Simulation summary

Compound; Space group; Method; Calculated band-gap energy [eV]
MnNiBi; #216; r²SCAN; 0.00